First-principles data

NiTiO$_3$ (R3, no. 146) by SevenNet-0 (machine-learned potential) => lowest optical phonon at the zone centre (negative if imaginary) 98.51 cm⁻¹
SrGa$_2$AsPO$_7$ (R3, no. 146) by SevenNet-0+D3(BJ) (machine-learned potential) => lowest optical phonon at the zone centre (negative if imaginary) -55.76 cm⁻¹
Rh$_2$AlInO$_8$ (P$\bar{1}$, no. 2) by PET-OMat-S (machine-learned potential) => lowest optical phonon at the zone centre (negative if imaginary) 121.2 cm⁻¹
La$_2$Ni$_{17}$ (R$\bar{3}$m, no. 166) by GGA-PBEsol => lowest optical phonon at the zone centre (negative if imaginary) 80.93 cm⁻¹
Ge$_7$C (P$\bar{4}$3m, no. 215) by MACE-MPA-0 (machine-learned potential) => lowest optical phonon at the zone centre (negative if imaginary) 84.67 cm⁻¹
C$_4$H$_{21}$NO$_6$ (P2$_1$/m, no. 11) by CHGNet 0.3.0+D3(BJ) (machine-learned potential) => lowest optical phonon at the zone centre (negative if imaginary) 36.98 cm⁻¹
AuTaNbSb$_3$ (I2$_1$2$_1$2$_1$, no. 24) by PET-OMat-S (machine-learned potential) => lowest optical phonon at the zone centre (negative if imaginary) 60.11 cm⁻¹
LiLaTi2O6 (Amm2) by SevenNet-0 (machine-learned potential) => lowest optical phonon at the zone centre (negative if imaginary) -200.4 cm⁻¹
AgAuZnSiTe$_4$ (I$\bar{4}$, no. 82) by AM05 => lowest optical phonon at the zone centre (negative if imaginary) 28.53 cm⁻¹
CClN (Pmmn, no. 59), under 4.5 GPa by r2SCAN+D3(BJ) => lowest optical phonon at the zone centre (negative if imaginary) 99.79 cm⁻¹
HfZrTaS$_6$ (Cm, no. 8) by rVV10 => lowest optical phonon at the zone centre (negative if imaginary) 58.19 cm⁻¹
SrBi2NbO6 (R3) by SevenNet-0 (machine-learned potential) (remark: doubtful: it relaxed to a cell whose proportions differ from the given one's by over 8%) => lowest optical phonon at the zone centre (negative if imaginary) 54.08 cm⁻¹
ordered Rb$_{0.8}$K$_{0.2}$H (R$\bar{3}$m, no. 166) by SevenNet-0 (machine-learned potential) => lowest optical phonon at the zone centre (negative if imaginary) 31.32 cm⁻¹
CaPt$_3$Si$_2$ (P6/mmm, no. 191) by SevenNet-l3i5 (machine-learned potential) => lowest optical phonon at the zone centre (negative if imaginary) -42.41 cm⁻¹
In2SeS (P21/m) by rev-vdW-DF2 => lowest optical phonon at the zone centre (negative if imaginary) 38.68 cm⁻¹
TiZnMg$_2$ (P4/mmm, no. 123) by GGA-PBEsol => lowest optical phonon at the zone centre (negative if imaginary) 146.1 cm⁻¹